DFT results

At the vdW-DF-cx level, AuSnSb (P3m1, #156) shows a D(E) averaged from about 0.2 eV below to about 0.2 eV above EF of 0.458 states/eV per atom, a mean Fermi velocity ⟨vF⟩ of 10.99 10⁵ m/s, an isotropic shear modulus μ (Hill approximation) of 16.06 GPa, a Young's modulus (Voigt–Reuss–Hill average) of 44.73 GPa, a C11 of 88.72 GPa and a C12 of 48.80 GPa. At the LDA level, Ti2MoCr (Fm-3m, #225) (remark: not the ground state) shows a D(E) averaged from about 0.2 eV below to about 0.2 eV above EF of 1.644 states/eV per atom, a mean Fermi velocity ⟨vF⟩ of 3.026 10⁵ m/s, a spin polarization near the Fermi level of -36.75 % and a highest spin moment of any atom of 1.784 μB. At the LDA level, Cd5Zn (P-6m2, #187) (using the Mg5Zn cell parameters) shows a D(E) averaged from about 0.2 eV below to about 0.2 eV above EF of 0.344 states/eV per atom. At the AM05 level, LaAgGa2 (R-3m, #166) shows a D(E) averaged from about 0.2 eV below to about 0.2 eV above EF of 0.469 states/eV per atom and a mean Fermi velocity ⟨vF⟩ of 5.381 10⁵ m/s. At the r2SCAN level, VPd (Pmma, #51) (+0.75% [100] uniaxial strain) shows a D(E) averaged from about 0.2 eV below to about 0.2 eV above EF of 1.200 states/eV per atom, a mean Fermi velocity ⟨vF⟩ of 2.893 10⁵ m/s, an energy relative to the unstrained structure of 0.714 meV atom⁻¹ and a uniaxial stress (tension positive) of 1.903 GPa. According to r2SCAN, SrAgSi3 (I4mm, #107) has a D(E) averaged from about 0.2 eV below to about 0.2 eV above EF of 0.219 states/eV per atom. At the LDA level, Y2AgCu3 (P4mm, #99) shows a D(E) averaged from about 0.2 eV below to about 0.2 eV above EF of 0.436 states/eV per atom. At the MS-B86bl level, ZrNb2N (P4/nmm) shows a D(E) averaged from about 0.2 eV below to about 0.2 eV above EF of 0.691 states/eV per atom. At the optB88-vdW level, CaPdAlSi2 (I-4m2, #119) (biaxially strained by +3.6% in the (100) plane, cell otherwise fixed) shows a D(E) averaged from about 0.2 eV below to about 0.2 eV above EF of 0.232 states/eV per atom, an energy relative to the unstrained structure of 29.85 meV atom⁻¹ and an average of the two in-plane principal stresses (tension taken as positive) of 6.889 GPa. According to optB86b-vdW, LaYCu2Ga2 (P-3m1, #164) (using the LaYCu2Si2 cell parameters) has a D(E) averaged from about 0.2 eV below to about 0.2 eV above EF of 0.886 states/eV per atom. At the r2SCAN level, Pb2CdSnTe4 (P4mm) (-0.8% biaxial strain in the (110) plane) shows a D(E) averaged from about 0.2 eV below to about 0.2 eV above EF of 0.068 states/eV per atom, an energy relative to the unstrained structure of 1.551 meV atom⁻¹ and an average of the two in-plane principal stresses (tension taken as positive) of -0.978 GPa. At the PBEsol level, FeCoNi2 (P4/mmm, #123) (under biaxial strain of +2% in the (001) plane) shows a D(E) averaged from about 0.2 eV below to about 0.2 eV above EF of 0.826 states/eV per atom, a mean Fermi velocity ⟨vF⟩ of 3.101 10⁵ m/s, a spin polarization near the Fermi level of -61.49 %, a highest spin moment of any atom of 2.757 μB, an energy relative to the unstrained structure of 8.486 meV atom⁻¹ and an average of the two in-plane principal stresses (tension taken as positive) of 5.790 GPa. At the HISS level, Zr3Ti3Ge2Sb (P-62m, #189) shows a D(E) averaged from about 0.2 eV below to about 0.2 eV above EF of 0.274 states/eV per atom. According to r2SCAN, AgAl5 (P-3m1, #164) has a D(E) averaged from about 0.2 eV below to about 0.2 eV above EF of 0.360 states/eV per atom, an unscreened plasma energy averaged over polarisation directions of 8.816 eV, an in-plane Drude plasma frequency of 9.189 eV, an unscreened plasma frequency along c of 8.018 eV, a ρ0λ averaged over transport directions of 7.736 10⁻¹⁶ Ω m² and an ab-plane ρ × λ of 7.220 10⁻¹⁶ Ω m². According to TM, SnWSSe3 (P3m1, #156) has a D(E) averaged from about 0.2 eV below to about 0.2 eV above EF of 0.125 states/eV per atom. At the PBEsol level, Ba2Sb (I4/mmm, #139) (-0.5% [110] uniaxial strain) (remark: doubtful) shows a D(E) averaged from about 0.2 eV below to about 0.2 eV above EF of 0.693 states/eV per atom. According to LDA, NiCu2Sn2 (P-6m2) has a D(E) averaged from about 0.2 eV below to about 0.2 eV above EF of 0.282 states/eV per atom. At the TASK level, TiPd4 (I4/m, #87) shows a D(E) averaged from about 0.2 eV below to about 0.2 eV above EF of 0.894 states/eV per atom. At the HISS level, Sr3ZnMg3Si2 (P-62m) shows a D(E) averaged from about 0.2 eV below to about 0.2 eV above EF of 0.583 states/eV per atom. At the r2SCAN level, HfMoNiSi2 (I-4m2, #119) shows a D(E) averaged from about 0.2 eV below to about 0.2 eV above EF of 0.616 states/eV per atom. According to LDA, La3In2Ga (P-3m1) has a D(E) averaged from about 0.2 eV below to about 0.2 eV above EF of 0.604 states/eV per atom. According to PBEsol, MoSiSb (I4mm, #107) has a D(E) averaged from about 0.2 eV below to about 0.2 eV above EF of 0.481 states/eV per atom, a mean Fermi velocity ⟨vF⟩ of 6.353 10⁵ m/s, an isotropic shear modulus μ (Hill approximation) of 86.80 GPa, a Young's modulus (Voigt–Reuss–Hill average) of 216.6 GPa, a C11 of 302.5 GPa and a C12 of 89.86 GPa. According to TPSS, B20 PtAl (+1.2% [111] uniaxial strain) has a D(E) averaged from about 0.2 eV below to about 0.2 eV above EF of 0.212 states/eV per atom, an energy relative to the unstrained structure of 1.319 meV atom⁻¹ and a uniaxial stress (tension positive) of 2.393 GPa. At the LDA level, FeSb2 (I4/mcm, #140) (using the FeBi2 cell parameters) shows a D(E) averaged from about 0.2 eV below to about 0.2 eV above EF of 0.879 states/eV per atom, a spin polarization near the Fermi level of -55.51 % and a highest spin moment of any atom of 2.705 μB.